Simulation summary

Formula & Symmetry & Theory & Remark & Energy relative to the composition-weighted average of Hf3ZrO8 and ZrTi3O8 in their I-42m forms [meV atom⁻¹] \\
\hline
Hf2ZrTiO8 & I-42m & HSE06 & doubtful: it includes the strain energy of another functional's geometry & -28.92 \\